First-principles data

- (0001) Ni2 Rh7 surface in P-31m, 12.8 Å film: vdW-DF-C09 (remark: doubtful: it includes the strain energy of another functional's geometry) specific surface energy 2.62 J/m²
- Ba2 Br3 I3 Pb1 in P-62m: AM05 (remark: doubtful: the cell and its end members may not have kept one structure) BaBrI–PbBrI mixing energy (P-62m endmembers as reference) 10.80 meV/atom